{"compound": "(101)-oriented α-cristobalite SiO2 with a single-silanol surface concentration of 4.9 × 10¹⁴ cm⁻²", "system": "C atom (in C9H22N3, which has no bond to the surface; bonded to H, N and 2 C; one of 2 alike) of reacted N,N'-diisopropyl-N'',N''-dimethylguanidine (turned into C9H22N3 (with H from the slab, with no bond to the surface)), surface coverage 0.61 nm⁻²", "method": "PBEsol ΔSCF on r2SCAN+rVV10 geometries", "remark": "not checked against measurements; other products may be lower", "core-level C 1s binding-energy shift (relative to C bonded to H, N and 2 C in gaseous Hguan, 1.45, 1.52 and 1.53 Å from its heavy neighbours) [eV]": 1.23}
{"compound": "Ru(0001), with a quarter layer of O in hcp hollows (2×2)", "system": "C atom (bonded to H and 2 C; one of 5 alike) of intact adsorbed PhSH, coverage 0.99 per nm²", "method": "PBEsol ΔSCF on r2SCAN+rVV10 geometries", "remark": "not checked against measurements; at best metastable, as a reacted form is lower", "core-level C 1s binding-energy shift (relative to C bonded to H and 2 C in gaseous PhSH, 1.39 and 1.39 Å from its heavy neighbours, after adding the adsorbate-free surface's work function) [eV]": -0.77}